Computed values

According to hybrid DFT (HSE06), ordered PdAl0.75In1.25 (P-43m) (remark: doubtful: it includes the strain energy of another functional's geometry) has a formation energy from the elements of -0.55 eV/atom.